DFT results

GGA-PBE run on Ni3 Pd2 (C2/m), (100) face, 7.4 Å film finished: electron work function = 4.88 eV
AM05 run on Co1 Mo1 (P4/mmm), (101) face, 8.5 Å film finished: electron work function = 4.67 eV
rev-vdW-DF2 run on Hf1 N2 Ti3 (Amm2), (010) face, 6.9 Å film finished: electron work function = 3.66 eV
SCAN run on Ge2 Si4 W3 (C2/m), (010) face, 4.6 Å film finished: electron work function = 4.76 eV
LDA run on Ge1 Pt2 Si1, (100)-oriented film, about 7 Å thick (on the ordered crystal's own axes), with Pd for the outermost Ge finished: electron work function = 5.16 eV
optB88-vdW run on Ag2 Sc1 (I4/mmm), (001) face, 4.5 Å film finished: electron work function = 4.14 eV
LDA run on indium arsenide (InAs), (110)-oriented film, about 13 Å thick, with N for the outermost As finished: electron work function = 4.80 eV
GGA-PBEsol run on Ca1 In2 (P63/mmc), (11-20) face, 9.7 Å film finished: electron work function = 4.02 eV